DFT results

hydroxylated α-Al2O3(0001) (15.3 bridging OH/nm²), surface O atom (bonded to 2 Al, and to Ti of the adsorbate; level with the adsorbate-free surface's top heavy atom; one of 2 alike) beside the adsorbed product of the step O-H* + O-TiCl3* → (O)2TiCl2* + HCl (earlier: TiCl4 binds at O-H and loses Cl as HCl), adsorption density 0.73 nm⁻² by r2SCAN+rVV10 (remark: the product may have lower forms) => smallest bond length d(O–Al) 1.86 Å, distance from O to its farthest bonded Al neighbor 1.96 Å, oxygen–titanium bond distance to the adsorbate 1.78 Å